Simulation summary

* In-Zn-O in the amorphous phase (In:Zn at. ratio 1:3), O atom (bonded to 1 In and 3 Zn; to 1 In and 2 Zn without the defect; 2.84 Å from the defect) at an O vacancy holding two H (charge +2; as one H on metal and a hydroxyl; the missing O was bonded to 1 In and 3 Zn; nearest metals Zn at 2.0 Å, Zn at 2.3 Å, Zn at 2.4 Å, In at 2.4 Å and Zn at 3.2 Å): r2SCAN meta-GGA (remark: not checked against measurements; a learned potential made the glass; without the cell's charged background, about 0.2 eV higher per unit of positive charge; with the core hole its sign may differ) initial-state O 1s binding-energy shift (relative to its element's mean in the defect-free film) 0.27 eV, initial-state O 1s binding-energy shift (relative to the same atom without the defect) 0.76 eV
* low-density amorphous InGaZnO4 (5.53 g/cm³), O atom (bonded to 1 In and 2 Ga; 2.83 Å from the defect) at an O vacancy (charge +2; the missing O was bonded to 2 In and 1 Ga; nearest metals In at 2.1 Å, In at 2.5 Å, Ga at 2.6 Å, Ga at 3.2 Å and Zn at 3.6 Å): r2SCAN meta-GGA (remark: not checked against measurements; a learned potential made the glass; includes a lasting rearrangement of the glass; without the cell's charged background, about 0.2 eV higher per unit of positive charge; with the core hole its sign may differ) initial-state O 1s binding-energy shift (relative to its element's mean in the defect-free film) -0.21 eV, initial-state O 1s binding-energy shift (relative to the same atom without the defect) 0.11 eV
* amorphous In-Ga oxide (In:Ga = 1:1), O atom (bonded to 2 In and 1 Ga; 3.22 Å from the defect) at an O vacancy (charge 0; the missing O was bonded to 2 In and 1 Ga; nearest metals In at 1.6 Å, In at 1.8 Å, Ga at 2.2 Å, Ga at 3.6 Å and Ga at 3.7 Å): r2SCAN meta-GGA (remark: not checked against measurements; a learned potential made the glass; with the core hole its sign may differ) initial-state O 1s binding-energy shift (relative to its element's mean in the defect-free film) -0.16 eV, initial-state O 1s binding-energy shift (relative to the same atom without the defect) -0.17 eV
* In-Zn-O in the amorphous phase (In:Zn at. ratio 1:5), O atom (bonded to 1 In and 3 Zn; 3.26 Å from the defect) at interstitial H (charge +1; as a hydroxyl; nearest metals Zn at 2.4 Å, Zn at 2.5 Å, Zn at 2.5 Å, Zn at 2.6 Å and Zn at 2.7 Å): r2SCAN meta-GGA (remark: not checked against measurements; a learned potential made the glass; includes a lasting rearrangement of the glass; without the cell's charged background, about 0.2 eV higher per unit of positive charge; with the core hole its sign may differ) initial-state O 1s binding-energy shift (relative to its element's mean in the defect-free film) -0.11 eV, initial-state O 1s binding-energy shift (relative to the same atom without the defect) 0.09 eV
* amorphous In-Ga-Zn oxide (In:Ga:Zn = 1:3:2), O atom (bonded to 2 Ga and 1 Zn; 3.06 Å from the defect) at interstitial H (charge +1; as a hydroxyl; nearest metals Ga at 2.3 Å, Zn at 2.4 Å, Ga at 3.3 Å, Zn at 3.3 Å and Zn at 3.4 Å): r2SCAN meta-GGA (remark: not checked against measurements; a learned potential made the glass; without the cell's charged background, about 0.2 eV higher per unit of positive charge; with the core hole its sign may differ) initial-state O 1s binding-energy shift (relative to its element's mean in the defect-free film) 0.76 eV, initial-state O 1s binding-energy shift (relative to the same atom without the defect) 0.13 eV
* Ga-Zn-O in the amorphous phase (Ga:Zn at. ratio 1:5), O atom (bonded to 4 Zn; 2.98 Å from the defect) at an O vacancy holding one H (charge +1; as H on metal; the missing O was bonded to 4 Zn; nearest metals Zn at 1.8 Å, Zn at 1.9 Å, Zn at 1.9 Å, Zn at 2.7 Å and Ga at 3.8 Å): r2SCAN meta-GGA (remark: not checked against measurements; a learned potential made the glass; without the cell's charged background, about 0.2 eV higher per unit of positive charge; with the core hole its sign may differ) initial-state O 1s binding-energy shift (relative to its element's mean in the defect-free film) 0.09 eV, initial-state O 1s binding-energy shift (relative to the same atom without the defect) 0.13 eV
* amorphous mixed oxide of indium, gallium and zinc in the atomic proportions 1:1:4, O atom (bonded to 3 In and 1 Zn; 2.84 Å from the defect) at an O vacancy (charge +2; the missing O was bonded to 1 In, 1 Ga and 2 Zn; nearest metals Zn at 1.7 Å, Zn at 2.1 Å, Ga at 2.3 Å, In at 2.7 Å and Zn at 3.1 Å): r2SCAN meta-GGA (remark: not checked against measurements; a learned potential made the glass; without the cell's charged background, about 0.2 eV higher per unit of positive charge; with the core hole its sign may differ) initial-state O 1s binding-energy shift (relative to its element's mean in the defect-free film) -0.04 eV, initial-state O 1s binding-energy shift (relative to the same atom without the defect) 0.17 eV
* amorphous mixed oxide of indium, gallium and zinc in the atomic proportions 2:1:1, O atom (bonded to 3 In; 3.27 Å from the defect) at interstitial H (charge -1; as H on metal; nearest metals In at 1.8 Å, Ga at 2.4 Å, In at 2.6 Å, In at 3.2 Å and Zn at 3.4 Å): r2SCAN meta-GGA (remark: not checked against measurements; a learned potential made the glass; usually not the lowest form at this charge; includes a lasting rearrangement of the glass; without the cell's charged background, about 0.2 eV higher per unit of positive charge; with the core hole its sign may differ) initial-state O 1s binding-energy shift (relative to its element's mean in the defect-free film) -0.15 eV, initial-state O 1s binding-energy shift (relative to the same atom without the defect) -0.21 eV
* amorphous mixed oxide of indium, gallium and zinc in the atomic proportions 2:2:1, O atom (bonded to 1 In and 2 Ga; 3.98 Å from the defect) at interstitial H (charge -1; as a hydroxyl; nearest metals Zn at 2.5 Å, Ga at 2.5 Å, In at 2.8 Å, Zn at 2.8 Å and In at 3.0 Å): r2SCAN meta-GGA (remark: not checked against measurements; a learned potential made the glass; metals trap two of the electrons, and in HSE06 such forms are almost never as stable as charge +1; without the cell's charged background, about 0.2 eV higher per unit of positive charge; with the core hole its sign may differ) initial-state O 1s binding-energy shift (relative to its element's mean in the defect-free film) 0.11 eV, initial-state O 1s binding-energy shift (relative to the same atom without the defect) 0.16 eV
* In-Zn-O in the amorphous phase (In:Zn at. ratio 1:2), O atom (bonded to 2 In and 2 Zn; 3.01 Å from the defect) at an O vacancy (charge 0; the missing O was bonded to 2 In and 3 Zn; nearest metals Zn at 2.0 Å, In at 2.0 Å, Zn at 2.1 Å, In at 2.2 Å and Zn at 2.5 Å): r2SCAN meta-GGA (remark: not checked against measurements; a learned potential made the glass; it may ionize in a larger cell; with the core hole its sign may differ) initial-state O 1s binding-energy shift (relative to its element's mean in the defect-free film) -0.49 eV, initial-state O 1s binding-energy shift (relative to the same atom without the defect) 0.12 eV
* amorphous In-Ga-Zn oxide (In:Ga:Zn = 3:2:1), O atom (bonded to 3 In and 1 Ga; 3.14 Å from the defect) at interstitial H (charge +1; as a hydroxyl; nearest metals In at 2.5 Å, In at 2.7 Å, In at 2.7 Å, In at 2.9 Å and Ga at 2.9 Å): r2SCAN meta-GGA (remark: not checked against measurements; a learned potential made the glass; without the cell's charged background, about 0.2 eV higher per unit of positive charge; with the core hole its sign may differ) initial-state O 1s binding-energy shift (relative to its element's mean in the defect-free film) -0.28 eV, initial-state O 1s binding-energy shift (relative to the same atom without the defect) 0.02 eV
* amorphous In-Ga-Zn oxide (In:Ga:Zn = 5:1:6), O atom (bonded to 1 In, 1 Ga and 1 Zn; 2.60 Å from the defect) at an O vacancy holding one H (charge +1; as H on metal; the missing O was bonded to 1 In, 1 Ga and 1 Zn; nearest metals Ga at 1.8 Å, In at 2.0 Å, Zn at 2.8 Å, In at 3.4 Å and Zn at 3.7 Å): r2SCAN meta-GGA (remark: not checked against measurements; a learned potential made the glass; without the cell's charged background, about 0.2 eV higher per unit of positive charge; with the core hole its sign may differ) initial-state O 1s binding-energy shift (relative to its element's mean in the defect-free film) 0.66 eV, initial-state O 1s binding-energy shift (relative to the same atom without the defect) 0.32 eV
* amorphous mixed oxide of indium, gallium and zinc in the atomic proportions 3:1:1, O atom (bonded to 2 In and 2 Zn; 2.66 Å from the defect) at an O vacancy (charge 0; the missing O was bonded to 1 In and 3 Zn; nearest metals In at 1.2 Å, Zn at 2.0 Å, Zn at 2.4 Å, Zn at 2.8 Å and Zn at 3.3 Å): r2SCAN meta-GGA (remark: not checked against measurements; a learned potential made the glass; with the core hole its sign may differ) initial-state O 1s binding-energy shift (relative to its element's mean in the defect-free film) -0.09 eV, initial-state O 1s binding-energy shift (relative to the same atom without the defect) 0.10 eV
* amorphous mixed oxide of indium, gallium and zinc in the atomic proportions 1:3:6, O atom (bonded to 1 In and 3 Zn; 3.92 Å from the defect) at an O vacancy holding two H (charge +2; as one H on metal and a hydroxyl; the missing O was bonded to 1 Ga and 3 Zn; nearest metals Ga at 1.8 Å, Zn at 2.1 Å, Zn at 2.3 Å, Zn at 2.8 Å and Zn at 3.3 Å): r2SCAN meta-GGA (remark: not checked against measurements; a learned potential made the glass; the structure isn't a minimum in HSE06; without the cell's charged background, about 0.2 eV higher per unit of positive charge; with the core hole its sign may differ) initial-state O 1s binding-energy shift (relative to its element's mean in the defect-free film) -0.62 eV, initial-state O 1s binding-energy shift (relative to the same atom without the defect) 0.05 eV
* amorphous Ga-Zn oxide (Ga:Zn = 1:2), O atom (bonded to 1 Ga and 3 Zn; 2.86 Å from the defect) at an O vacancy (charge 0; the missing O was bonded to 1 Ga and 2 Zn; nearest metals Ga at 1.5 Å, Zn at 1.6 Å, Zn at 2.0 Å, Ga at 3.1 Å and Zn at 3.6 Å): r2SCAN meta-GGA (remark: not checked against measurements; a learned potential made the glass; with the core hole its sign may differ) initial-state O 1s binding-energy shift (relative to its element's mean in the defect-free film) 0.21 eV, initial-state O 1s binding-energy shift (relative to the same atom without the defect) -0.03 eV
* amorphous mixed oxide of indium, gallium and zinc in the atomic proportions 4:2:3, O atom (bonded to 1 In, 1 Ga and 2 Zn; to 1 In, 1 Ga and 1 Zn without the defect; 1.45 Å from the defect) at interstitial H (charge -1; as a hydroxyl; nearest metals Ga at 2.2 Å, Zn at 2.2 Å, Ga at 2.5 Å, Zn at 2.6 Å and In at 3.1 Å): r2SCAN meta-GGA (remark: not checked against measurements; a learned potential made the glass; metals trap two of the electrons, and in HSE06 such forms are almost never as stable as charge +1; includes a lasting rearrangement of the glass; without the cell's charged background, about 0.2 eV higher per unit of positive charge; with the core hole its sign may differ) initial-state O 1s binding-energy shift (relative to its element's mean in the defect-free film) -0.73 eV, initial-state O 1s binding-energy shift (relative to the same atom without the defect) -0.46 eV
* amorphous mixed oxide of indium, gallium and zinc in the atomic proportions 3:1:2, O atom (bonded to 2 In and 2 Zn; 3.21 Å from the defect) at an O vacancy (charge +2; the missing O was bonded to 3 In and 1 Zn; nearest metals In at 2.4 Å, In at 2.4 Å, In at 2.4 Å, Zn at 2.9 Å and In at 3.2 Å): r2SCAN meta-GGA (remark: not checked against measurements; a learned potential made the glass; without the cell's charged background, about 0.2 eV higher per unit of positive charge; with the core hole its sign may differ) initial-state O 1s binding-energy shift (relative to its element's mean in the defect-free film) 0.58 eV, initial-state O 1s binding-energy shift (relative to the same atom without the defect) 0.47 eV
* In-Ga-O in the amorphous phase (In:Ga at. ratio 2:1), O atom (bonded to 3 In and 1 Ga; 3.58 Å from the defect) at interstitial H (charge -1; as a hydroxyl; nearest metals Ga at 2.4 Å, In at 2.6 Å, In at 2.6 Å, Ga at 2.8 Å and In at 2.9 Å): r2SCAN meta-GGA (remark: not checked against measurements; a learned potential made the glass; metals trap two of the electrons, and in HSE06 such forms are almost never as stable as charge +1; without the cell's charged background, about 0.2 eV higher per unit of positive charge; with the core hole its sign may differ) initial-state O 1s binding-energy shift (relative to its element's mean in the defect-free film) 0.19 eV, initial-state O 1s binding-energy shift (relative to the same atom without the defect) 0.28 eV
* Ga-Zn-O in the amorphous phase (Ga:Zn at. ratio 1:1), O atom (bonded to 1 Ga and 3 Zn; 2.76 Å from the defect) at interstitial H (charge -1; as a hydroxyl; nearest metals Zn at 2.5 Å, Ga at 2.6 Å, Zn at 2.6 Å, Zn at 2.6 Å and Zn at 2.6 Å): r2SCAN meta-GGA (remark: not checked against measurements; a learned potential made the glass; it may ionize in a larger cell; metals trap two of the electrons, and in HSE06 such forms are almost never as stable as charge +1; includes a lasting rearrangement of the glass; without the cell's charged background, about 0.2 eV higher per unit of positive charge; with the core hole its sign may differ) initial-state O 1s binding-energy shift (relative to its element's mean in the defect-free film) 0.41 eV, initial-state O 1s binding-energy shift (relative to the same atom without the defect) 0.13 eV
* amorphous In-Ga-Zn oxide (In:Ga:Zn = 2:3:1), O atom (bonded to 2 Ga and 1 Zn; 1.96 Å from the defect) at an O vacancy holding one H (charge +1; as H on metal; the missing O was bonded to 1 In, 2 Ga and 1 Zn; nearest metals Ga at 2.0 Å, Ga at 2.2 Å, Zn at 2.2 Å, In at 2.6 Å and Ga at 2.9 Å): r2SCAN meta-GGA (remark: not checked against measurements; a learned potential made the glass; includes a lasting rearrangement of the glass; without the cell's charged background, about 0.2 eV higher per unit of positive charge; with the core hole its sign may differ) initial-state O 1s binding-energy shift (relative to its element's mean in the defect-free film) 0.75 eV, initial-state O 1s binding-energy shift (relative to the same atom without the defect) 0.97 eV
* In-Ga-O in the amorphous phase (In:Ga at. ratio 1:2), O atom (bonded to 2 In and 2 Ga; 3.51 Å from the defect) at interstitial H (charge -1; as a hydroxyl; nearest metals Ga at 2.5 Å, In at 2.6 Å, Ga at 2.6 Å, In at 2.8 Å and Ga at 2.9 Å): r2SCAN meta-GGA (remark: not checked against measurements; a learned potential made the glass; metals trap two of the electrons, and in HSE06 such forms are almost never as stable as charge +1; includes a lasting rearrangement of the glass; without the cell's charged background, about 0.2 eV higher per unit of positive charge; with the core hole its sign may differ) initial-state O 1s binding-energy shift (relative to its element's mean in the defect-free film) -0.11 eV, initial-state O 1s binding-energy shift (relative to the same atom without the defect) -0.07 eV
* Ga-Zn-O in the amorphous phase (Ga:Zn at. ratio 2:1), O atom (neighbours Ga at 1.84 Å (which has 4 O), Ga at 1.87 Å (5 O), Zn at 2.08 Å (4 O), Zn at 2.17 Å (5 O); 2.47 Å from the defect) at an O vacancy (charge +2; the missing O was bonded to 3 Ga; nearest metals Ga at 2.4 Å, Ga at 2.5 Å, Ga at 2.6 Å, Ga at 2.8 Å and Zn at 3.0 Å): r2SCAN meta-GGA (remark: not checked against measurements; a learned potential made the glass; includes a lasting rearrangement of the glass; without the cell's charged background, about 0.2 eV higher per unit of positive charge; with the core hole its sign may differ) initial-state O 1s binding-energy shift (relative to its element's mean in the defect-free film) 0.04 eV, initial-state O 1s binding-energy shift (relative to the same atom without the defect) 0.46 eV
* amorphous In-Ga-Zn oxide (In:Ga:Zn = 5:1:3), O atom (neighbours Ga at 1.89 Å (which has 5 O), In at 2.11 Å (4 O), In at 2.42 Å (6 O), In at 2.61 Å (6 O); 2.82 Å from the defect) at an O vacancy holding one H (charge -1; as H on metal; the missing O was bonded to 2 In, 1 Ga and 1 Zn; nearest metals In at 1.8 Å, In at 1.9 Å, In at 2.7 Å, In at 3.3 Å and Ga at 3.6 Å): r2SCAN meta-GGA (remark: not checked against measurements; a learned potential made the glass; it may ionize in a larger cell; metals trap two of the electrons, and in HSE06 such forms are almost never as stable as charge +1; without the cell's charged background, about 0.2 eV higher per unit of positive charge; with the core hole its sign may differ) initial-state O 1s binding-energy shift (relative to its element's mean in the defect-free film) -1.01 eV, initial-state O 1s binding-energy shift (relative to the same atom without the defect) -1.18 eV
* amorphous mixed oxide of indium, gallium and zinc in the atomic proportions 2:1:2, O atom (bonded to 2 In and 1 Zn; 3.93 Å from the defect) at interstitial H (charge -1; as a hydroxyl; nearest metals Zn at 2.4 Å, In at 2.5 Å, Zn at 2.7 Å, Zn at 2.7 Å and In at 2.9 Å): r2SCAN meta-GGA (remark: not checked against measurements; a learned potential made the glass; metals trap two of the electrons, and in HSE06 such forms are almost never as stable as charge +1; includes a lasting rearrangement of the glass; without the cell's charged background, about 0.2 eV higher per unit of positive charge; with the core hole its sign may differ) initial-state O 1s binding-energy shift (relative to its element's mean in the defect-free film) -0.33 eV, initial-state O 1s binding-energy shift (relative to the same atom without the defect) 0.57 eV
* amorphous mixed oxide of indium, gallium and zinc in the atomic proportions 10:1:1, O atom (bonded to 3 In and 1 Zn; to 3 In without the defect; 2.09 Å from the defect) at an O vacancy holding two H (charge 0; as two H on metals; the missing O was bonded to 3 In and 1 Zn; nearest metals In at 2.1 Å, In at 2.2 Å, Zn at 2.3 Å, In at 3.1 Å and In at 3.2 Å): r2SCAN meta-GGA (remark: not checked against measurements; a learned potential made the glass; with the core hole its sign may differ) initial-state O 1s binding-energy shift (relative to its element's mean in the defect-free film) -0.06 eV, initial-state O 1s binding-energy shift (relative to the same atom without the defect) 0.38 eV
* amorphous In-Ga-Zn oxide (In:Ga:Zn = 2:1:3), O atom (bonded to 2 Ga and 2 Zn; 3.50 Å from the defect) at an O vacancy (charge +2; the missing O was bonded to 1 In, 1 Ga and 2 Zn; nearest metals Zn at 1.8 Å, In at 2.1 Å, Zn at 2.5 Å, Ga at 2.7 Å and Zn at 3.1 Å): r2SCAN meta-GGA (remark: not checked against measurements; a learned potential made the glass; includes a lasting rearrangement of the glass; without the cell's charged background, about 0.2 eV higher per unit of positive charge; with the core hole its sign may differ) initial-state O 1s binding-energy shift (relative to its element's mean in the defect-free film) 0.72 eV, initial-state O 1s binding-energy shift (relative to the same atom without the defect) 0.29 eV
* In-Zn-O in the amorphous phase (In:Zn at. ratio 5:1), O atom (bonded to 3 In and 1 Zn; 3.11 Å from the defect) at interstitial H (charge -1; as H on metal; nearest metals In at 1.9 Å, In at 2.3 Å, Zn at 2.6 Å, Zn at 2.9 Å and In at 3.2 Å): r2SCAN meta-GGA (remark: not checked against measurements; a learned potential made the glass; usually not the lowest form at this charge; without the cell's charged background, about 0.2 eV higher per unit of positive charge; with the core hole its sign may differ) initial-state O 1s binding-energy shift (relative to its element's mean in the defect-free film) 0.16 eV, initial-state O 1s binding-energy shift (relative to the same atom without the defect) 0.15 eV
* a-In2O3, O atom (bonded to 4 In; 3.54 Å from the defect) at an O vacancy holding one H (charge +1; as H on metal; the missing O was bonded to 4 In; nearest metals In at 1.8 Å, In at 2.6 Å, In at 2.6 Å, In at 3.6 Å and In at 3.6 Å): r2SCAN meta-GGA (remark: not checked against measurements; a learned potential made the glass; includes a lasting rearrangement of the glass; without the cell's charged background, about 0.2 eV higher per unit of positive charge; with the core hole its sign may differ) initial-state O 1s binding-energy shift (relative to its element's mean in the defect-free film) -0.07 eV, initial-state O 1s binding-energy shift (relative to the same atom without the defect) 0.13 eV
* amorphous mixed oxide of indium, gallium and zinc in the atomic proportions 1:1:2, O atom (bonded to 1 In and 2 Ga; 3.11 Å from the defect) at an O vacancy holding two H (charge 0; as two H on metals; the missing O was bonded to 1 In and 3 Zn; nearest metals Zn at 1.8 Å, In at 2.1 Å, Zn at 2.1 Å, Zn at 2.6 Å and Zn at 3.5 Å): r2SCAN meta-GGA (remark: not checked against measurements; a learned potential made the glass; with the core hole its sign may differ) initial-state O 1s binding-energy shift (relative to its element's mean in the defect-free film) 0.01 eV, initial-state O 1s binding-energy shift (relative to the same atom without the defect) 0.07 eV
* In-Ga-O in the amorphous phase (In:Ga at. ratio 3:1), O atom (bonded to 1 In and 2 Ga; 3.82 Å from the defect) at interstitial H (charge +1; as a hydroxyl; nearest metals Ga at 2.5 Å, In at 2.7 Å, Ga at 2.9 Å, Ga at 3.2 Å and In at 3.2 Å): r2SCAN meta-GGA (remark: not checked against measurements; a learned potential made the glass; without the cell's charged background, about 0.2 eV higher per unit of positive charge; with the core hole its sign may differ) initial-state O 1s binding-energy shift (relative to its element's mean in the defect-free film) 0.06 eV, initial-state O 1s binding-energy shift (relative to the same atom without the defect) 0.36 eV